Ag$_2$SnSe$_2$Te in Cm, As$_{Te}$ center, 1 in 6
functional: vdW-DF2
remark: doubtful: it includes the strain energy of another functional's geometry
substitution energy: 0.66 eV

LaCu6In6 in C2/m, Sn substituting for In (site 2 of 3), 1 in 12
functional: GGA-PBEsol
substitution energy: 0.08 eV

C11b Ti$_2$Pd, Sc$_{Ti}$ center, 1 in 18
functional: SCAN+rVV10
remark: doubtful: it includes the strain energy of another functional's geometry
substitution energy: 0.20 eV

MgCu$_2$SiS$_2$Se$_2$ in C2, As$_{S}$ center, 1 in 8
functional: GGA-PBEsol
substitution energy: 1.87 eV